In₄SeS₅ (Pmmn) by r²SCAN+rVV10 -> energy of the next band above the CBM at the same k-point, relative to the CBM 1.39 eV, minimum VB1–VB2 splitting over states near the VBM 0.04 eV, hole effective mass in the lightest direction 0.41 m_e, mh* along the heaviest direction 5.20 m_e, energy separation between the VBM and the opposite-spin valence band edge 0.00 eV, vertical energy spacing from the valence band edge to the next band below 0.16 eV